At the DFT-HSE06 level, an adatom of Cr on free-standing monolayer h-BN (remark: the conduction band edge is a weakly bound state; such values missed their lab check) shows a transition level below conduction band (+1/0) of 4.02 eV.